Computed values

Task: estimate the r²SCAN result for Ag6InO8(NO3) (Fmm2).
Answer: atomic volume 12.8 Å3/atom

Q: What does r²SCAN give for Cu3Nb(PO4)4 (#6)?
A: The net magnetic moment μ is 0.08 μ_B/atom.

Q: What does r²SCAN give for YSc5Al4 (#123)?
A: The EFG tensor eigenvalue Vzz for Y is -3.12 ×10²¹ V/m² and the yttrium electric field gradient (EFG) asymmetry parameter is 0.00.

Q: What does r²SCAN+rVV10 give for BSe2 (P21/c)?
A: The elastic stiffness constant C46 is 1.4 GPa.

Task: estimate the r²SCAN result for BaPdO(AsO4) (#15).
Answer: conduction-band effective mass along c 0.18 mₑ, electron effective mass me* along the b direction 31 mₑ and effective mass of electrons normal to the (100) plane 49 mₑ

Task: estimate the r²SCAN+rVV10 result for La8GeBi3Te4 (#166).
Answer: average QTAIM atomic volume of La 24.9 Å³, average QTAIM atomic volume of Ge 39.5 Å³, average QTAIM atomic volume of Bi 45.4 Å³ and average QTAIM atomic volume of Te 44.2 Å³

Task: estimate the r²SCAN+rVV10 result for SrSbSe2F (#129).
Answer: number of electrons in occupied 2p states per F atom 5.8 and mean energy of the filled fluorine 2p states measured from the Fermi level -5.49 eV

Task: estimate the r²SCAN result for Sc2CrPd9 (#123).
Answer: atomic volume 15.4 Å3/atom

Task: estimate the r²SCAN+rVV10 result for C7H4FeN3O2S2 (#2).
Answer: number of electrons in occupied 2p states per N atom 3.2, centroid of the occupied N 2p PDOS (E_VBM = 0) -5.87 eV, number of electrons in occupied 1s states per H atom 0.7, centroid of the occupied H 1s PDOS (E_VBM = 0) -5.90 eV, number of electrons in occupied 3p states per S atom 4.0 and centroid of the occupied S 3p PDOS (E_VBM = 0) -2.99 eV

Task: estimate the r²SCAN shifted to the HSE06 gap result for Ra3Sc2UO9 (#164).
Answer: refractive index for 589 nm light polarised normal to the c axis 2.09 and nc(589 nm) 2.08

Q: What does r²SCAN + SOC give for C6H12MgO14P2 (P-1)?
A: The energy separation of the spin-split valence bands is 0.00 meV, the spin-splitting coefficient αVB is 0.00 eV Å, the CB spin splitting is 0.00 meV and the spin-splitting coefficient αCB is 0.00 eV Å.

Q: What does r²SCAN + SOC give for Sr3MgSi2O8 (C2/c)?
A: The energy separation of the spin-split valence bands is 0.00 meV, the spin-splitting coefficient αVB is 0.00 eV Å, the CB spin splitting is 0.00 meV and the spin-splitting coefficient αCB is 0.00 eV Å.

Task: estimate the r²SCAN+U result for MgCrTi(PO4)3 (#161).
Answer: atomic volume 11.9 Å3/atom

Task: estimate the r²SCAN result for InGa4Sn (#191).
Answer: imaginary part of the interband dielectric function at 3 eV 11 and imaginary part of the interband dielectric function at 5 eV 2.4

Task: estimate the r²SCAN result for Cu6AgGa (#187).
Answer: theoretical bandgap energy 0.00 eV

Q: What does r²SCAN+rVV10 give for Tl4Ca3Cl10 (#139)?
A: The formation energy from the elements is -2.02 eV atom⁻¹.